DFT results

Formula; Symmetry; Theory; Result; measured
triclinic Ba3P2O6; No. 2; DFT-HSE06; computed least direct gap 3.97 eV; -
FeSbO4; Cmmm; DFT-HSE06; "computed least direct gap 3.28 eV; density 6.06 g/cm³; energy above competing phases -68 meV/atom"; FeSbO4 (rutile, P42/mnm): density 6 g/cm³ (powder)
monoclinic SnHf3O8; No. 3; DFT-HSE06; "computed least direct gap 5.65 eV; density 8.90 g/cm³; energy above competing phases 31 meV/atom"; -
monoclinic ZnCd2Hg2Se5; No. 5; DFT-HSE06; computed least direct gap 0.93 eV; -